DFT results

Within r2SCAN+rVV10, MoO2Cl2 adsorbed on a full inhibitor layer of butylphosphonic acid (bound by BuPO3H2 → PC4H10O3* + ½ H2; 5.9 per nm²), less one molecule per cell, on clean Mo(110) (lateral cell area: 1.54 nm²) (remark: the adsorbed precursor has a lower state, perhaps behind a barrier; the adsorbed precursor is ionized, so this holds only at about one per cell; the reference layer relaxed to a lower form) is found to have a minimum Mo(molecule)–H(inhibitor) distance of 3.08 Å, a precursor Mo height above the top non-hydrogen atom of the undisturbed layer of 0.9 Å and a net charge of the adsorbed molecule by Bader charge analysis of -0.60 e.